## Si vacancy with added H near the interface of Si3N4 on Si(001), 1.2 Å on the silicon side of interface no. 1
DFT-HSE06 results
remark: one site in one model
total spin magnetic moment (q = -2): 1 μB
shortest bond length of the H atom, to N, charge state -2: 1.022 Å
q_IAO(H), charge state -2: 0.30 e
Hirshfeld spin population of the most spin-polarized atom, Si, charge state -2: 0.41 μB

## interstitial O near the interface of HfO2 on Si(001), 0.5 Å into the Si from interface 2, the lower (001) face of Si against HfO2, bonded to 2 Si at charge 0
DFT-HSE06 results
remark: one site in one model
total spin magnetic moment (q = 0): 0.00 μB
shortest bond length of the O atom, to Si, charge state 0: 1.612 Å
q_IAO(O), charge state 0: -0.89 e

## C on Ga's site with added H near the interface of Al2O3 on GaN(0001), interface 1 (Al2O3 on Ga-polar GaN(0001)), 1.3 Å into the GaN
DFT-HSE06 results
remark: one site in one model
total spin magnetic moment (q = -1): 1 μB
Hirshfeld spin population of the most spin-polarized atom, C, charge state -1: 0.54 μB

## an adatom of F on free-standing monolayer WSe2 (2H) under 4% biaxial tension
DFT-HSE06 results
remark: such sites, shapes and spins missed their lab check
N_↑ − N_↓ (q = +1): 0.0 μB
separation between the F atom and its closest neighbour, Se, for q = +1: 1.76 Å
height of the F atom above the outermost atomic plane (q = +1): 1.47 Å
Bader partial charge on the F atom, cell charge +1: -0.61 e
N_↑ − N_↓ (q = 0): 1 μB
separation between the F atom and its closest neighbour, Se, for q = 0: 1.98 Å

## a Si dangling bond (backed by three N) with added S near the interface of SiO2 on Si3N4, 6.8 Å into the amorphous Si3N4 from interface 1
DFT-HSE06 results
remark: one site in one model; the passivant also bonds to other atoms
total spin magnetic moment (q = -1): 0.00 μB
shortest bond length of the S atom, to N, charge state -1: 1.683 Å
q_IAO(S), charge state -1: 0.16 e

## interstitial O near the interface of amorphous Al2O3 on amorphous In3GaZn2O8, 2.9 Å into the amorphous Al2O3 from interface 2, bonded to 2 Al + 1 In at charge +2, bonded to 2 Al + 1 Zn at charge -2
DFT-HSE06 results
remark: one site in one model; the defect moves or rebonds away from this site; its depth differs with its charge
total spin magnetic moment (q = +2): 0.00 μB
shortest bond length of the O atom, to Al, charge state +2: 1.740 Å
q_IAO(O), charge state +2: -0.88 e

## a Ge dangling bond (backed by two Ge and one O) near the interface of SiO2 on Ge(001), 0.6 Å into the Ge from interface 1
DFT-HSE06 results
remark: one site in one model
total spin magnetic moment (q = 0): 1 μB
shortest bond length of the Ge atom, to O, charge state 0: 1.777 Å
q_IAO(Ge), charge state 0: 0.54 e
Hirshfeld spin population of the most spin-polarized atom, Ge, charge state 0: 0.48 μB

## interstitial O near the interface of SiO2 on the polar faces of Al0.25Ga0.75N, 5.7 Å into the amorphous SiO2 from interface 2, the N face, (000-1), of Al0.25Ga0.75N against SiO2, bonded to 1 O + 1 Si at charge +1, bonded to 1 Ga + 1 Si at charge -2
DFT-HSE06 results
remark: one site in one model
total spin magnetic moment (q = +1): 1 μB
nearest-neighbour distance of the O atom (O–O), q = +1: 1.299 Å
q_IAO(O), charge state +1: -0.18 e
Hirshfeld spin population of the most spin-polarized atom, O, charge state +1: 0.46 μB

## N_O substitutional defect near the SiO2/GaN interface, polar-face model, 0.7 Å from the Ga-face GaN (0001) interface (interface 1) into the amorphous SiO2, bonded to 2 Ga + 1 Si
DFT-HSE06 results
remark: one site in one model
total spin magnetic moment (q = -1): 0.00 μB
shortest bond length of the N atom, to Si, charge state -1: 1.705 Å
q_IAO(N), charge state -1: -0.98 e

## interstitial O atom in the vicinity of the a-HfO2/a-In2O3 interface, 1.1 Å into the amorphous In2O3 from interface 2, bonded to 2 In + 1 O at charge +2, bonded to 1 Hf + 3 In at charge -2
DFT-HSE06 results
remark: one site in one model; the defect moves or rebonds away from this site
total spin magnetic moment (q = -1): 1 μB
shortest bond length of the O atom, to In, charge state -1: 2.080 Å
q_IAO(O), charge state -1: -0.80 e
Hirshfeld spin population of the most spin-polarized atom, O, charge state -1: 0.49 μB

## O-vacancy–2H complex near the interface of an orthorhombic HfO2(100) layer on amorphous SiO2, d = 0.7 Å from interface 1, in the o-HfO2 region
DFT-HSE06 results
remark: one site in one model
total spin magnetic moment (q = +2): 0.00 μB

## S substituting for O near the interface of amorphous Al2O3 on single-layer MoS2, within a-Al2O3, 3.6 Å beyond interface 1, first shell of 3 Al
HSE06+D3(BJ) results
remark: one site in one model
total spin magnetic moment (q = +1): 1 μB
shortest bond length of the S atom, to Al, charge state +1: 2.252 Å
q_IAO(S), charge state +1: -0.19 e
Hirshfeld spin population of the most spin-polarized atom, S, charge state +1: 0.53 μB

## H-decorated N vacancy near the interface of Al0.25Ga0.75N grown pseudomorphically on GaN(0001), 1.6 Å into the Al0.25Ga0.75N from interface 2, the N face, (000-1), of GaN against Al0.25Ga0.75N
DFT-HSE06 results
remark: one site in one model; the passivant doesn't stay bonded at the defect
total spin magnetic moment (q = +2): 0.00 μB
q_IAO(H), charge state +2: -0.20 e

## Ge dangling bond with O_3 back-bonding and an added H, near the GeO2-on-Ge(110) interface, d_int = 2.0 Å (in a-GeO2, from interface #2)
DFT-HSE06 results
remark: one site in one model
total spin magnetic moment (q = 0): 0.00 μB

## interstitial O near the interface of SiO2 on the polar faces of 4H-SiC, 4.9 Å into 4H-SiC from interface 2, C face (000-1) of 4H-SiC against SiO2, bonded to 1 C + 2 Si at charge +2 and to 3 Si at charge -2
DFT-HSE06 results
remark: one site in one model
total spin magnetic moment (q = +2): 0.00 μB
shortest bond length of the O atom, to C, charge state +2: 1.324 Å
q_IAO(O), charge state +2: -0.50 e

## interstitial Ag near the interface of amorphous Al2O3 on amorphous InGaZn4O7, 0.1 Å into the amorphous InGaZn4O7 from interface 1, bonded to 4 O at charge +3, bonded to 4 O + 1 Zn at charge +1
DFT-HSE06 results
remark: one site in one model; the defect moves or rebonds away from this site
total spin magnetic moment (q = +1): 0.00 μB
shortest bond length of the Ag atom, to O, charge state +1: 2.225 Å
q_IAO(Ag), charge state +1: 0.75 e

## V_N near the Si3N4/GaN(1-100) interface, GaN side of interface 2, depth 3.4 Å, 4 Ga first neighbours
DFT-HSE06 results
remark: one site in one model
total spin magnetic moment (q = -1): 0.00 μB
closest Ga–Ga distance across the vacancy at charge -1: 2.66 Å

## N on O's site with added F near the interface of amorphous SiO2 on amorphous InGaZnO4 (model 2), 3.5 Å into the amorphous InGaZnO4 from interface 1
DFT-HSE06 results
remark: one site in one model
total spin magnetic moment (q = +6): 0.00 μB

## interstitial hydrogen near the SiO2/Si(001) heterointerface, within amorphous SiO2, 2.7 Å off interface 1, attached to 1 O in charge state q = +1, to 1 Si in charge state q = -1
DFT-HSE06 results
remark: one site in one model
total spin magnetic moment (q = -1): 0.00 μB
shortest bond length of the H atom, to Si, charge state -1: 1.509 Å
q_IAO(H), charge state -1: -0.27 e

## interstitial O atom in the vicinity of the a-HfO2/a-InGa3Zn2O8 interface, site in a-HfO2 at 0.7 Å from interface no. 1, bound to 1 O in the +2 state and to 2 Hf plus 2 Zn in the -2 state
DFT-HSE06 results
remark: one site in one model
total spin magnetic moment (q = -1): 1 μB
shortest bond length of the O atom, to Zn, charge state -1: 1.997 Å
q_IAO(O), charge state -1: -0.73 e
Hirshfeld spin population of the most spin-polarized atom, O, charge state -1: 0.69 μB

## V_O + F near the Al2O3/Ge(001) interface, depth 0.4 Å into a-Al2O3 above interface 1, the upper Ge(001) face
DFT-HSE06 results
remark: one site in one model
total spin magnetic moment (q = -2): 1 μB
shortest bond length of the F atom, to Al, charge state -2: 1.693 Å
q_IAO(F), charge state -2: -0.59 e
Hirshfeld spin population of the most spin-polarized atom, Ge, charge state -2: 0.28 μB

## substitutional carbon (C_O) with additional hydrogen near the a-Al2O3/a-InGaZnO4 heterointerface, d_int = 1.2 Å (in a-InGaZnO4, from interface #1)
DFT-HSE06 results
remark: one site in one model; the passivant doesn't stay bonded at the defect
total spin magnetic moment (q = +1): 0.00 μB

## interstitial hydrogen near the HfO2/Ge(001) heterointerface, d = 7.0 Å into Ge from interface 1, upper HfO2/Ge(001) face, 2-fold Ge coordination for q = +1, 1-fold for q = -1
DFT-HSE06 results
remark: one site in one model
total spin magnetic moment (q = +1): 0.00 μB
shortest bond length of the H atom, to Ge, charge state +1: 1.655 Å
q_IAO(H), charge state +1: -0.10 e

## one Cl atom on free-standing graphene with a divacancy whose 4 rim atoms are replaced by N, saddle-point configuration for penetration
RPBE-D3(0) on r2SCAN+rVV10 geometries results
remark: the spin state depends on the k-mesh
net spin magnetic moment μ_s: 0.92 μB

## added Ca atom in a-Si:H (H content 10 at.%), charge state q = +2, lowest-energy site per supercell, averaged over supercells
DFT-r2SCAN results
remark: a learned potential made the glass
total spin moment M_tot: 0.0 μB

## interstitial Ga atom in the vicinity of the a-Al2O3/a-InGa3Zn2O8 interface, site in a-Al2O3 at 5.2 Å from interface no. 2, coordinated by 4 O in the +3 state and by 1 O in the +1 state
DFT-HSE06 results
remark: one site in one model
total spin magnetic moment (q = +3): 0.00 μB
shortest bond length of the Ga atom, to O, charge state +3: 1.832 Å
q_IAO(Ga), charge state +3: 1.21 e

## H_i near the Al2O3/In0.5Ga0.5As(110) interface, 6.0 Å into the amorphous Al2O3 from interface 2, the lower (110) face of In0.5Ga0.5As against Al2O3, bonded to 1 O at charge +1, bonded to 2 Al at charge -1
DFT-HSE06 results
remark: one site in one model; its depth differs with its charge
total spin magnetic moment (q = -1): 0.00 μB
shortest bond length of the H atom, to Al, charge state -1: 1.748 Å
q_IAO(H), charge state -1: -0.26 e

## a Ga vacancy near the interface of Al2SiO5 on GaN(0001), 0.8 Å into the GaN from interface 1, the Ga face, (0001), of GaN against Al2SiO5, at a site bonded to 3 N + 1 O
DFT-HSE06 results
remark: one site in one model; a broken-symmetry spin state
total spin magnetic moment (q = 0): 1 μB
shortest O-N internuclear distance across the vacancy with the defect in charge state 0: 3.18 Å
Hirshfeld spin population of the most spin-polarized atom, N, charge state 0: 0.78 μB

## Si_Hf near the a-HfO2/a-In3GaZn2O8 interface, within a-HfO2, 2.5 Å beyond interface 1, first shell of 8 O
DFT-HSE06 results
remark: one site in one model
total spin magnetic moment (q = +3): 1 μB
shortest bond length of the Si atom, to O, charge state +3: 1.594 Å
q_IAO(Si), charge state +3: 1.68 e
Hirshfeld spin population of the most spin-polarized atom, O, charge state +3: 0.49 μB

## interstitial O atom in the vicinity of the a-HfO2/a-InGaZnO4 interface, site in a-InGaZnO4 at 4.5 Å from interface no. 2, bound to 2 O in the +2 state and to 1 In plus 2 Zn in the -2 state
DFT-HSE06 results
remark: one site in one model
total spin magnetic moment (q = 0): 0.00 μB
nearest-neighbour distance of the O atom (O–O), q = 0: 1.454 Å
q_IAO(O), charge state 0: -0.55 e

## an Al vacancy near the interface of pseudomorphic Al0.5Ga0.5N on GaN(0001), 1.6 Å into the Al0.5Ga0.5N from interface 1, the Ga face, (0001), of GaN against Al0.5Ga0.5N, at a site bonded to 4 N
DFT-HSE06 results
remark: one site in one model
total spin magnetic moment (q = -1): 2 μB
closest N–N distance across the vacancy at charge -1: 3.46 Å
Hirshfeld spin population of the most spin-polarized atom, N, charge state -1: 0.74 μB

## oxygen vacancy near the a-HfO2/a-Al2O3 interface, within a-Al2O3, 5.0 Å beyond interface 1, first shell of 3 Al
DFT-HSE06 results
remark: one site in one model
total spin magnetic moment (q = +2): 0.00 μB
closest Al–Al distance across the vacancy at charge +2: 3.49 Å